Relaxed structures from a DFT study of Sn on Si's site at the Si core of the basal 90° Shockley partial in SiC (P63mc)

They can include metastable forms and reference structures, such as a clean host or a free molecule. Learned potentials proposed many of the starting structures, and made any amorphous part.

The defect in the dipole's cell (C448Si447Sn), relaxed in r2SCAN:
896
Lattice="19.5304 -20.1947 -1.4829 17.7455 20.1947 1.5496 0 0 12.3107" pbc="T T T"
C 7.013 -2.978 -0.083
Si 5.335 -2.253 -0.102
C 19.105 -17.971 -0.032
Si 20.902 -17.346 -0.033
C 20.984 -15.452 -0.009
C 15.69 -15.424 -0.011
Si 17.463 -14.802 -0.005
Si 22.776 -14.827 -0.003
C 17.499 -12.908 0.015
C 22.814 -12.922 0.023
Si 15.737 -12.273 0.017
Si 21.041 -12.287 0.021
Si 26.389 -12.315 0.046
C 10.428 -10.41 0.025
C 15.736 -10.394 0.035
C 21.052 -10.391 0.04
Si 13.963 -9.776 0.034
Si 19.272 -9.76 0.041
Si 24.619 -9.748 0.049
C 8.648 -7.948 0.006
Si 10.42 -7.354 0.038
C 31.822 -5.334 0.029
Si 6.936 -4.851 -0.032
Si 28.186 -4.576 0.037
C 33.745 -2.818 -0.005
C 28.19 -2.592 0.006
Si 31.975 -2.165 -0.018
C 26.399 -10.398 0.051
C 13.941 -7.898 0.052
C 19.25 -7.863 0.06
C 24.616 -7.83 0.063
C 29.975 -7.83 0.051
Si 15.696 -7.258 0.06
Si 21.022 -7.23 0.065
Si 26.401 -7.178 0.065
C 10.413 -5.505 0.062
C 15.644 -5.374 0.084
C 20.968 -5.338 0.085
C 26.387 -5.254 0.078
Si 12.139 -4.817 0.084
Si 17.391 -4.727 0.089
Si 22.737 -4.692 0.092
C 12.084 -2.933 0.131
C 17.276 -2.835 0.112
C 22.619 -2.797 0.12
Si 15.48 -2.218 0.123
Si 20.79 -2.186 0.115
Si 26.222 -2.073 0.124
C 20.568 -0.302 0.134
Si 18.763 0.323 0.126
Si 10.321 -2.406 0.156
C 15.252 -0.334 0.15
Si 13.426 0.279 0.196
Si 24.017 0.371 0.191
C 25.802 -0.216 0.277
C 9.897 -0.573 0.452
C 8.31 -0.557 1.101
C 4.44 -2.875 1.449
Si 7.891 -2.39 1.442
C 2.934 -0.318 1.413
Si 4.761 0.293 1.366
C 4.939 2.184 1.431
Si 6.778 2.768 1.439
Si 18.248 -17.333 1.51
C 23.657 -15.471 1.532
C 18.33 -15.441 1.53
Si 14.832 -14.777 1.531
Si 20.111 -14.812 1.534
Si 7.767 -7.348 1.538
C 7.78 -5.492 1.521
C 31.023 -2.789 1.537
Si 2.717 -2.214 1.452
Si 34.676 -2.189 1.528
Si 29.237 -2.091 1.54
C 29.722 -0.275 1.485
C 34.885 -0.294 1.492
Si 36.688 0.332 1.502
Si 31.454 0.371 1.465
C 31.588 2.269 1.507
Si 33.362 2.88 1.517
Si 28.159 3.063 1.546
C 6.82 4.676 1.494
Si 29.948 5.461 1.544
Si 10.43 10.435 1.543
C 15.802 12.306 1.531
C 21.101 12.284 1.534
Si 17.586 12.93 1.528
Si 22.872 12.889 1.535
Si 12.247 12.963 1.529
C 17.648 14.822 1.507
C 22.91 14.765 1.512
Si 14.106 15.478 1.505
Si 19.438 15.451 1.502
C 19.559 17.348 1.471
Si 17.816 17.994 1.472
C 14.856 -12.893 1.551
C 20.151 -12.913 1.556
C 25.488 -12.946 1.577
Si 13.091 -12.268 1.554
Si 18.383 -12.283 1.557
Si 23.712 -12.295 1.567
C 13.088 -10.402 1.57
C 18.388 -10.394 1.576
C 23.725 -10.389 1.583
Si 11.313 -9.803 1.567
Si 16.613 -9.764 1.577
Si 21.942 -9.755 1.583
Si 27.292 -9.749 1.594
C 11.302 -7.942 1.577
C 16.588 -7.874 1.596
C 21.928 -7.85 1.6
C 27.297 -7.821 1.6
Si 13.054 -7.296 1.593
Si 18.351 -7.242 1.602
Si 23.707 -7.209 1.605
Si 29.082 -7.175 1.589
C 13.019 -5.423 1.619
C 18.294 -5.355 1.623
C 23.666 -5.309 1.624
C 29.098 -5.241 1.579
Si 9.543 -4.915 1.602
Si 14.752 -4.751 1.628
Si 20.053 -4.713 1.628
Si 30.938 -4.679 1.566
Si 25.447 -4.645 1.628
C 10.509 2.085 1.648
C 15.935 2.202 1.648
C 21.243 2.231 1.643
C 26.428 2.401 1.634
Si 12.302 2.768 1.646
Si 17.697 2.837 1.638
Si 22.98 2.881 1.642
C 12.236 4.671 1.603
C 17.612 4.726 1.609
C 22.917 4.764 1.609
C 28.17 4.902 1.559
Si 8.626 5.286 1.561
Si 14.019 5.33 1.602
Si 19.376 5.366 1.605
Si 24.66 5.437 1.597
C 8.636 7.218 1.555
C 13.991 7.238 1.578
C 19.338 7.258 1.582
C 24.641 7.306 1.578
C 29.954 7.329 1.562
Si 12.204 7.862 1.569
Si 17.558 7.879 1.578
Si 22.867 7.897 1.579
Si 28.178 7.928 1.566
C 12.207 9.775 1.551
C 17.551 9.77 1.557
C 22.856 9.769 1.562
Si 15.777 10.405 1.551
Si 21.088 10.398 1.556
Si 26.397 10.385 1.566
C 9.559 -3.085 1.666
C 14.651 -2.859 1.659
C 19.932 -2.821 1.651
C 25.351 -2.743 1.663
Si 12.867 -2.26 1.68
Si 18.123 -2.201 1.652
Si 23.483 -2.155 1.664
C 17.915 -0.316 1.666
C 23.203 -0.278 1.718
Si 16.102 0.309 1.68
Si 21.407 0.34 1.679
C 12.576 -0.377 1.762
Si 10.705 0.186 1.891
Si 26.615 0.554 1.864
Si 7.493 0.207 2.748
C 5.622 -0.359 2.877
Si 28.846 0.542 2.859
C 19.107 -17.97 3.047
Si 20.904 -17.346 3.045
Si 6.936 -4.851 3.046
C 7.013 -2.978 2.994
Si 5.335 -2.253 2.975
C 32.276 -0.271 3.007
Si 2.077 0.321 2.961
Si 34.058 0.346 3.037
C 7.685 2.105 2.968
C 2.243 2.213 2.983
Si 4.057 2.826 2.978
Si 5.93 5.332 3.035
C 14.981 14.835 3.047
C 20.292 14.807 3.046
Si 22.072 15.423 3.042
Si 16.783 15.463 3.042
C 16.902 17.361 3.017
C 20.985 -15.451 3.069
C 15.689 -15.425 3.067
Si 17.462 -14.802 3.072
Si 22.777 -14.827 3.075
C 17.499 -12.908 3.092
C 22.815 -12.921 3.1
Si 15.736 -12.276 3.094
Si 21.041 -12.287 3.099
Si 26.389 -12.315 3.123
C 10.429 -10.41 3.104
C 15.736 -10.396 3.112
C 21.052 -10.391 3.117
C 26.399 -10.398 3.129
Si 13.963 -9.777 3.112
Si 19.272 -9.76 3.119
Si 24.619 -9.749 3.126
C 8.648 -7.948 3.084
C 13.941 -7.898 3.13
C 19.25 -7.863 3.137
C 24.616 -7.832 3.141
C 29.976 -7.83 3.13
Si 10.421 -7.354 3.116
Si 15.696 -7.258 3.138
Si 21.022 -7.231 3.142
Si 26.4 -7.18 3.142
C 10.413 -5.505 3.139
C 31.821 -5.327 3.11
Si 28.182 -4.585 3.12
C 33.749 -2.819 3.076
C 28.174 -2.62 3.092
Si 31.984 -2.158 3.063
C 34.21 2.238 3.054
C 29.001 2.397 3.052
Si 9.544 2.692 3.139
Si 30.767 2.942 3.052
C 9.527 4.625 3.118
C 14.934 4.709 3.147
C 20.272 4.739 3.149
C 25.541 4.839 3.137
C 30.81 4.817 3.076
Si 11.319 5.295 3.132
Si 16.707 5.353 3.143
Si 22.027 5.385 3.143
Si 27.294 5.485 3.102
C 11.31 7.218 3.11
C 16.67 7.251 3.12
C 21.994 7.27 3.121
C 27.29 7.341 3.107
Si 9.53 7.864 3.095
Si 14.884 7.87 3.114
Si 20.218 7.885 3.118
Si 25.516 7.921 3.114
C 9.537 9.786 3.083
C 14.883 9.769 3.093
C 20.207 9.768 3.098
C 25.509 9.779 3.106
Si 13.106 10.412 3.087
Si 18.438 10.403 3.092
Si 23.736 10.39 3.099
C 13.13 12.322 3.072
C 18.459 12.298 3.071
C 23.739 12.262 3.08
Si 14.923 12.94 3.067
Si 20.235 12.919 3.069
C 15.644 -5.374 3.162
C 20.967 -5.339 3.163
C 26.384 -5.26 3.156
Si 12.139 -4.817 3.162
Si 17.391 -4.727 3.166
Si 22.737 -4.693 3.169
C 12.084 -2.933 3.209
C 17.275 -2.835 3.189
C 22.617 -2.799 3.197
Si 10.321 -2.406 3.233
Si 15.48 -2.218 3.2
Si 20.789 -2.187 3.193
Si 26.229 -2.077 3.204
C 15.252 -0.334 3.227
C 20.567 -0.303 3.212
Si 18.762 0.323 3.204
C 13.243 2.17 3.198
C 18.6 2.216 3.18
C 23.863 2.263 3.186
Si 15.017 2.818 3.182
Si 20.351 2.853 3.176
Si 25.565 2.977 3.172
Si 13.425 0.278 3.274
Si 24.041 0.372 3.265
C 25.842 -0.217 3.363
C 9.897 -0.573 3.529
C 8.31 -0.557 4.179
C 29.63 -0.194 4.416
Si 4.762 0.293 4.444
C 4.441 -2.875 4.526
Si 7.891 -2.39 4.52
Si 2.717 -2.214 4.53
C 2.935 -0.318 4.49
Si 31.424 0.382 4.516
C 4.939 2.184 4.508
Si 6.778 2.768 4.516
C 19.559 17.349 4.548
Si 17.816 17.994 4.55
C 18.012 19.891 4.523
Si 18.247 -17.334 4.588
C 23.658 -15.471 4.61
C 18.328 -15.442 4.607
Si 14.831 -14.777 4.609
Si 20.11 -14.812 4.611
C 14.856 -12.894 4.629
C 20.151 -12.913 4.633
Si 13.09 -12.27 4.631
Si 18.382 -12.283 4.635
Si 23.712 -12.295 4.645
C 13.088 -10.404 4.647
Si 11.314 -9.802 4.645
Si 7.767 -7.348 4.616
C 7.78 -5.492 4.599
Si 30.93 -4.665 4.643
C 31.006 -2.763 4.612
Si 34.68 -2.188 4.607
Si 29.214 -2.053 4.588
C 34.898 -0.294 4.577
Si 36.695 0.332 4.584
C 31.587 2.274 4.583
Si 33.362 2.881 4.594
Si 28.161 3.028 4.611
C 6.82 4.676 4.572
C 28.175 4.875 4.624
Si 8.626 5.286 4.639
Si 29.946 5.454 4.621
C 8.636 7.218 4.633
C 29.952 7.323 4.639
Si 12.204 7.862 4.647
Si 28.179 7.928 4.644
C 12.207 9.774 4.629
C 17.551 9.77 4.635
C 22.856 9.769 4.64
Si 10.43 10.435 4.621
Si 15.777 10.405 4.629
Si 21.088 10.398 4.634
Si 26.397 10.385 4.644
C 15.802 12.306 4.609
C 21.101 12.284 4.612
Si 17.586 12.93 4.606
Si 22.872 12.889 4.613
Si 12.246 12.967 4.609
C 17.648 14.822 4.585
C 22.91 14.765 4.59
Si 14.107 15.479 4.584
Si 19.438 15.451 4.579
C 25.488 -12.946 4.655
C 18.388 -10.394 4.653
C 23.725 -10.39 4.661
Si 16.613 -9.765 4.655
Si 21.942 -9.755 4.661
Si 27.292 -9.749 4.671
C 11.303 -7.941 4.655
C 16.588 -7.875 4.674
C 21.928 -7.851 4.678
C 27.297 -7.821 4.678
Si 13.054 -7.296 4.67
Si 18.351 -7.243 4.679
Si 23.707 -7.21 4.683
Si 29.083 -7.176 4.668
C 13.019 -5.422 4.697
C 18.294 -5.355 4.701
C 23.665 -5.311 4.701
C 29.097 -5.243 4.657
Si 9.543 -4.915 4.679
Si 14.752 -4.751 4.705
Si 20.052 -4.714 4.706
Si 25.446 -4.647 4.704
C 9.559 -3.085 4.744
C 14.651 -2.859 4.737
C 19.93 -2.821 4.728
C 25.35 -2.746 4.738
Si 18.122 -2.201 4.73
Si 23.484 -2.157 4.739
C 17.913 -0.316 4.743
C 10.509 2.085 4.726
C 15.934 2.202 4.725
C 21.244 2.231 4.719
C 26.425 2.395 4.713
Si 12.302 2.768 4.724
Si 17.696 2.838 4.715
Si 22.981 2.879 4.718
C 12.236 4.671 4.681
C 17.612 4.726 4.687
C 22.917 4.764 4.686
Si 14.019 5.33 4.68
Si 19.376 5.366 4.682
Si 24.659 5.436 4.673
C 13.991 7.238 4.656
C 19.338 7.258 4.66
C 24.64 7.306 4.656
Si 17.557 7.879 4.655
Si 22.866 7.898 4.656
Si 12.867 -2.259 4.758
C 12.576 -0.377 4.84
C 23.212 -0.278 4.787
Si 16.101 0.309 4.757
Si 21.411 0.339 4.752
Si 26.62 0.549 4.949
Si 10.705 0.186 4.969
Si 7.493 0.207 5.826
Si 28.834 0.553 5.893
C 5.622 -0.359 5.955
Si 2.08 0.321 6.039
C 7.685 2.105 6.046
C 19.106 -17.97 6.123
Si 20.903 -17.346 6.122
C 20.984 -15.451 6.146
C 15.687 -15.426 6.144
Si 17.462 -14.802 6.149
Si 6.936 -4.851 6.123
C 7.013 -2.978 6.072
Si 5.335 -2.253 6.053
Si 31.975 -2.152 6.137
C 32.25 -0.266 6.064
Si 34.047 0.347 6.106
C 2.244 2.213 6.061
C 34.207 2.238 6.131
C 29.003 2.4 6.128
Si 4.057 2.826 6.056
Si 30.765 2.943 6.129
Si 5.93 5.332 6.112
C 13.13 12.323 6.15
C 18.459 12.298 6.148
Si 14.923 12.941 6.145
Si 20.235 12.918 6.146
C 14.982 14.836 6.126
C 20.292 14.807 6.123
Si 22.072 15.423 6.119
Si 16.784 15.463 6.12
C 16.904 17.36 6.095
Si 22.776 -14.827 6.152
C 17.498 -12.908 6.17
C 22.814 -12.921 6.178
Si 15.735 -12.276 6.171
Si 21.041 -12.287 6.176
Si 26.389 -12.315 6.201
C 10.429 -10.41 6.18
C 15.735 -10.396 6.189
C 21.052 -10.391 6.195
C 26.399 -10.398 6.207
Si 13.963 -9.777 6.189
Si 19.272 -9.76 6.196
Si 24.619 -9.749 6.204
C 8.648 -7.948 6.161
C 13.941 -7.899 6.207
C 19.25 -7.864 6.215
C 24.616 -7.832 6.218
C 29.976 -7.83 6.207
Si 10.421 -7.354 6.193
Si 15.696 -7.258 6.215
Si 21.021 -7.231 6.22
Si 26.4 -7.18 6.22
C 10.413 -5.505 6.217
C 15.644 -5.374 6.24
C 20.966 -5.34 6.24
C 26.384 -5.259 6.232
C 31.818 -5.321 6.185
Si 12.139 -4.817 6.239
Si 17.391 -4.727 6.244
Si 22.736 -4.694 6.246
Si 28.181 -4.58 6.191
C 33.744 -2.815 6.151
C 28.17 -2.606 6.157
Si 9.544 2.692 6.216
Si 25.563 2.975 6.248
C 9.527 4.625 6.196
C 14.934 4.709 6.225
C 20.271 4.739 6.225
C 25.541 4.837 6.212
C 30.81 4.817 6.154
Si 11.32 5.295 6.21
Si 16.707 5.353 6.221
Si 22.025 5.385 6.22
Si 27.297 5.471 6.172
C 11.31 7.218 6.188
C 16.67 7.251 6.197
C 21.993 7.27 6.198
C 27.293 7.331 6.18
Si 9.53 7.863 6.172
Si 14.884 7.871 6.192
Si 20.217 7.885 6.195
Si 25.518 7.917 6.19
C 9.537 9.786 6.161
C 14.883 9.769 6.171
C 20.207 9.768 6.176
C 25.511 9.777 6.184
Si 13.106 10.413 6.165
Si 18.438 10.403 6.17
Si 23.737 10.389 6.176
C 23.74 12.261 6.157
C 12.084 -2.933 6.287
C 17.275 -2.835 6.267
C 22.616 -2.8 6.272
Si 10.321 -2.406 6.311
Si 15.48 -2.218 6.278
Si 20.788 -2.187 6.268
Si 26.223 -2.077 6.279
C 15.252 -0.334 6.305
C 20.565 -0.304 6.284
Si 18.761 0.323 6.278
Si 24.036 0.371 6.338
C 13.243 2.17 6.275
C 18.6 2.215 6.257
C 23.86 2.263 6.262
Si 15.017 2.818 6.259
Si 20.35 2.853 6.252
C 25.831 -0.22 6.438
Si 13.425 0.278 6.352
C 9.897 -0.573 6.607
C 8.31 -0.557 7.256
C 29.622 -0.195 7.441
Si 4.762 0.293 7.522
C 4.441 -2.875 7.604
Si 7.891 -2.39 7.598
Si 2.717 -2.214 7.608
C 2.936 -0.318 7.569
C 34.896 -0.294 7.645
Si 31.418 0.382 7.584
C 4.94 2.184 7.586
Si 6.779 2.768 7.594
C 6.82 4.676 7.65
C 19.561 17.348 7.626
Si 17.819 17.994 7.628
C 18.018 19.89 7.602
Si 18.246 -17.333 7.664
C 23.657 -15.471 7.687
C 18.329 -15.442 7.684
Si 14.83 -14.778 7.687
Si 20.11 -14.812 7.688
C 14.855 -12.894 7.707
C 20.151 -12.913 7.711
C 25.488 -12.946 7.732
Si 13.091 -12.269 7.708
Si 18.382 -12.283 7.712
Si 23.712 -12.296 7.723
C 13.088 -10.403 7.724
C 18.388 -10.394 7.731
C 23.725 -10.39 7.738
Si 11.313 -9.803 7.722
Si 16.613 -9.764 7.732
Si 21.941 -9.755 7.738
Si 27.291 -9.749 7.749
C 11.302 -7.942 7.732
Si 7.767 -7.348 7.694
Si 13.054 -7.296 7.748
Si 29.082 -7.176 7.744
C 7.78 -5.492 7.677
C 29.096 -5.243 7.73
Si 30.928 -4.664 7.721
C 31.003 -2.761 7.689
Si 34.679 -2.188 7.682
Si 29.21 -2.052 7.653
Si 36.694 0.332 7.657
C 31.584 2.273 7.659
Si 33.359 2.88 7.671
Si 28.16 3.023 7.688
C 28.174 4.872 7.701
Si 8.626 5.286 7.716
Si 24.657 5.438 7.748
Si 29.945 5.452 7.698
C 8.636 7.218 7.71
C 13.991 7.237 7.733
C 19.338 7.258 7.738
C 24.639 7.307 7.732
C 29.952 7.322 7.717
Si 12.204 7.861 7.725
Si 17.557 7.879 7.733
Si 22.866 7.898 7.733
Si 28.178 7.928 7.719
C 12.207 9.774 7.706
C 17.551 9.77 7.712
C 22.855 9.769 7.718
Si 10.431 10.435 7.699
Si 15.777 10.405 7.706
Si 21.088 10.398 7.711
Si 26.397 10.384 7.721
C 15.803 12.306 7.686
C 21.101 12.284 7.69
Si 17.587 12.93 7.683
Si 22.872 12.889 7.691
Si 12.245 12.971 7.685
C 17.649 14.822 7.662
C 22.91 14.765 7.667
Si 14.105 15.482 7.66
Si 19.439 15.451 7.657
C 16.588 -7.874 7.751
C 21.927 -7.851 7.756
C 27.297 -7.821 7.755
Si 18.351 -7.243 7.757
Si 23.706 -7.211 7.76
C 13.019 -5.423 7.774
C 18.294 -5.355 7.779
C 23.663 -5.312 7.779
Si 9.543 -4.915 7.757
Si 14.752 -4.751 7.783
Si 20.052 -4.714 7.783
Si 25.444 -4.65 7.78
C 9.559 -3.085 7.821
C 14.651 -2.859 7.815
C 19.931 -2.821 7.806
C 25.345 -2.75 7.812
Si 12.867 -2.26 7.835
Si 18.123 -2.201 7.807
Si 23.479 -2.158 7.814
C 17.915 -0.316 7.82
Si 16.102 0.309 7.835
Si 21.402 0.339 7.825
C 10.509 2.085 7.803
C 15.935 2.202 7.803
C 21.24 2.231 7.795
C 26.422 2.393 7.788
Si 12.302 2.768 7.802
Si 17.697 2.837 7.792
Si 22.977 2.881 7.792
C 12.236 4.671 7.759
C 17.612 4.726 7.764
C 22.915 4.765 7.762
Si 14.019 5.33 7.757
Si 19.376 5.366 7.76
C 12.576 -0.377 7.918
C 23.195 -0.28 7.855
Si 10.705 0.186 8.047
Si 26.61 0.545 8.014
Si 7.493 0.207 8.904
Si 28.83 0.533 8.936
C 5.622 -0.359 9.033
C 7.013 -2.978 9.15
Si 5.335 -2.253 9.131
C 32.268 -0.267 9.126
Si 2.077 0.321 9.117
C 7.686 2.105 9.124
C 2.243 2.213 9.139
Si 4.057 2.826 9.133
C 19.105 -17.971 9.201
Si 20.902 -17.346 9.2
C 20.984 -15.452 9.224
C 15.688 -15.426 9.221
Si 17.462 -14.803 9.226
Si 22.776 -14.827 9.23
C 17.499 -12.908 9.247
Si 15.737 -12.274 9.248
C 8.648 -7.948 9.239
Si 6.936 -4.851 9.201
C 33.747 -2.817 9.225
C 28.161 -2.624 9.222
Si 31.98 -2.154 9.212
Si 34.053 0.347 9.176
C 34.208 2.238 9.207
C 28.998 2.386 9.209
Si 30.76 2.939 9.207
C 30.807 4.815 9.232
Si 5.93 5.332 9.19
Si 27.293 5.482 9.243
Si 9.53 7.863 9.25
C 9.537 9.786 9.238
C 14.883 9.769 9.248
Si 13.106 10.413 9.242
Si 18.438 10.403 9.248
C 13.13 12.323 9.225
C 18.46 12.298 9.226
C 23.739 12.262 9.235
Si 14.923 12.941 9.221
Si 20.236 12.918 9.224
C 14.982 14.837 9.201
C 20.292 14.807 9.201
Si 22.073 15.423 9.197
Si 16.784 15.463 9.197
C 16.904 17.36 9.171
C 22.814 -12.922 9.256
Si 21.041 -12.287 9.254
Si 26.389 -12.315 9.279
C 10.428 -10.41 9.258
C 15.736 -10.394 9.266
C 21.051 -10.391 9.273
C 26.399 -10.398 9.284
Si 13.963 -9.777 9.267
Si 19.272 -9.76 9.274
Si 24.619 -9.749 9.281
C 13.941 -7.898 9.284
C 19.25 -7.863 9.293
C 24.615 -7.833 9.296
C 29.975 -7.829 9.284
Si 10.42 -7.354 9.271
Si 15.696 -7.258 9.293
Si 21.022 -7.231 9.298
Si 26.398 -7.182 9.297
C 10.413 -5.505 9.295
C 15.644 -5.374 9.317
C 20.967 -5.339 9.318
C 26.381 -5.262 9.31
C 31.82 -5.327 9.259
Si 12.139 -4.817 9.317
Si 17.391 -4.727 9.322
Si 22.736 -4.693 9.324
Si 28.177 -4.587 9.263
C 17.276 -2.835 9.345
Si 20.789 -2.186 9.347
C 18.6 2.216 9.335
C 23.854 2.264 9.336
Si 9.544 2.692 9.294
Si 15.017 2.818 9.337
Si 20.35 2.853 9.331
Si 25.555 2.983 9.318
C 9.527 4.625 9.274
C 14.934 4.709 9.303
C 20.272 4.739 9.304
C 25.538 4.842 9.286
Si 11.32 5.295 9.288
Si 16.708 5.353 9.298
Si 22.026 5.384 9.298
C 11.31 7.218 9.265
C 16.67 7.251 9.275
C 21.994 7.27 9.276
C 27.29 7.339 9.253
Si 14.884 7.871 9.269
Si 20.218 7.884 9.273
Si 25.516 7.92 9.267
C 20.207 9.768 9.253
C 25.509 9.779 9.261
Si 23.736 10.39 9.254
C 12.084 -2.933 9.364
C 22.617 -2.799 9.351
Si 10.321 -2.406 9.389
Si 15.48 -2.218 9.356
Si 26.217 -2.086 9.351
C 15.252 -0.334 9.383
C 20.566 -0.302 9.364
Si 13.426 0.279 9.429
Si 18.762 0.323 9.357
Si 24.008 0.371 9.4
C 13.243 2.17 9.353
C 25.787 -0.23 9.479
C 9.897 -0.573 9.685
C 8.311 -0.557 10.334
C 29.693 -0.294 10.385
C 2.935 -0.318 10.647
Si 4.761 0.293 10.6
Si 31.424 0.371 10.641
Si 18.245 -17.335 10.742
C 4.44 -2.875 10.682
Si 7.891 -2.39 10.675
Si 2.717 -2.214 10.685
Si 29.238 -2.093 10.693
C 34.886 -0.294 10.726
Si 36.688 0.332 10.737
C 4.939 2.184 10.664
C 31.58 2.267 10.737
Si 6.778 2.768 10.672
Si 33.357 2.878 10.748
C 6.82 4.676 10.727
C 17.648 14.822 10.74
C 22.91 14.765 10.745
Si 14.106 15.48 10.737
Si 19.438 15.451 10.735
C 19.559 17.348 10.704
Si 17.816 17.994 10.705
C 18.012 19.89 10.68
C 23.657 -15.471 10.765
C 18.328 -15.442 10.762
Si 14.839 -14.767 10.764
Si 20.11 -14.813 10.766
C 14.861 -12.887 10.785
C 20.151 -12.913 10.789
C 25.488 -12.946 10.81
Si 13.093 -12.268 10.786
Si 18.382 -12.283 10.79
Si 23.712 -12.295 10.8
C 13.088 -10.402 10.802
C 18.388 -10.394 10.809
C 23.725 -10.39 10.816
Si 11.313 -9.803 10.8
Si 16.613 -9.764 10.81
Si 21.942 -9.755 10.816
Si 27.291 -9.749 10.827
C 11.302 -7.942 10.81
C 16.588 -7.874 10.829
C 21.928 -7.851 10.834
C 27.297 -7.821 10.833
Si 7.767 -7.348 10.771
Si 13.054 -7.296 10.826
Si 18.351 -7.242 10.835
Si 23.707 -7.21 10.838
Si 29.082 -7.175 10.823
C 7.78 -5.492 10.754
C 29.096 -5.24 10.809
Si 9.543 -4.915 10.835
Si 30.937 -4.678 10.798
C 31.023 -2.788 10.764
Si 34.676 -2.189 10.76
Si 28.154 3.052 10.757
C 12.236 4.671 10.836
C 17.612 4.726 10.842
C 22.917 4.764 10.841
C 28.167 4.894 10.768
Si 8.626 5.286 10.794
Si 14.019 5.33 10.835
Si 19.376 5.366 10.838
Si 24.659 5.437 10.827
Si 29.946 5.457 10.776
C 8.636 7.218 10.788
C 13.991 7.238 10.811
C 19.338 7.258 10.815
C 24.641 7.306 10.81
C 29.953 7.326 10.794
Si 12.204 7.862 10.802
Si 17.558 7.879 10.811
Si 22.867 7.898 10.812
Si 28.178 7.927 10.796
C 12.207 9.774 10.783
C 17.551 9.77 10.79
C 22.856 9.769 10.795
Si 10.43 10.435 10.777
Si 15.777 10.405 10.784
Si 21.088 10.398 10.789
Si 26.397 10.384 10.799
C 15.803 12.306 10.763
C 21.101 12.284 10.768
Si 17.587 12.93 10.761
Si 22.872 12.889 10.769
Si 12.246 12.968 10.76
C 13.019 -5.423 10.852
C 18.294 -5.355 10.856
C 23.665 -5.31 10.857
Si 14.752 -4.751 10.861
Si 20.053 -4.713 10.861
Si 25.446 -4.647 10.86
C 9.559 -3.085 10.899
C 14.651 -2.859 10.892
C 19.932 -2.82 10.884
C 25.35 -2.746 10.893
Si 12.867 -2.26 10.913
Si 18.123 -2.201 10.885
Si 23.482 -2.155 10.895
C 17.915 -0.316 10.899
C 23.202 -0.276 10.94
Si 16.103 0.309 10.913
Si 21.405 0.34 10.908
C 10.509 2.085 10.881
C 15.935 2.202 10.881
C 21.241 2.232 10.875
C 26.411 2.405 10.859
Si 12.303 2.768 10.879
Si 17.697 2.837 10.87
Si 22.978 2.88 10.873
C 12.576 -0.377 10.995
Si 26.485 0.551 11.029
Si 10.705 0.186 11.124
Si 7.493 0.207 11.981
C 5.622 -0.359 12.11
Sn 28.745 0.472 12.087
C 32.23 -0.273 12.215
Si 2.076 0.321 12.194
C 7.685 2.105 12.201
C 2.242 2.213 12.217
Si 4.056 2.826 12.211
C 16.902 17.361 12.249
Si 34.036 0.345 12.258
C 34.204 2.236 12.285
C 29.004 2.55 12.296
Si 30.775 2.964 12.286
C 30.823 4.836 12.31
Si 5.93 5.332 12.268
Si 27.297 5.479 12.329
C 11.31 7.218 12.343
C 27.292 7.337 12.335
Si 9.53 7.864 12.327
Si 14.884 7.87 12.347
Si 25.517 7.919 12.346
C 9.537 9.786 12.316
C 14.883 9.769 12.326
C 20.207 9.768 12.331
C 25.51 9.778 12.339
Si 13.106 10.412 12.319
Si 18.438 10.403 12.325
Si 23.737 10.389 12.332
C 13.13 12.322 12.302
C 18.459 12.298 12.304
C 23.739 12.262 12.313
Si 14.923 12.94 12.299
Si 20.235 12.919 12.302
C 14.981 14.836 12.279
C 20.292 14.807 12.279
Si 22.072 15.423 12.275
Si 16.783 15.463 12.275
C 13.243 2.17 12.431
C 18.6 2.216 12.413
C 23.856 2.264 12.42
Si 9.544 2.692 12.372
Si 15.017 2.818 12.415
Si 20.351 2.853 12.41
Si 25.559 2.979 12.406
C 9.527 4.625 12.351
C 14.934 4.709 12.38
C 20.273 4.739 12.382
C 25.542 4.839 12.369
Si 11.319 5.295 12.365
Si 16.708 5.353 12.376
Si 22.027 5.384 12.376
C 16.671 7.251 12.353
C 21.994 7.27 12.354
Si 20.218 7.884 12.351
C 18.012 19.89 13.757
